* Y5Sb3 (space group P63/mcm): r²SCAN+rVV10 bulk modulus 72 GPa
* Rb2TaNbO6 (space group Fm-3m): r2SCAN calculated least direct gap with spin-orbit coupling 2.06 eV